DFT results

BiFO2Pb [P4/nmm, #129] by r²SCAN => net magnetization 0.00 μ_B/atom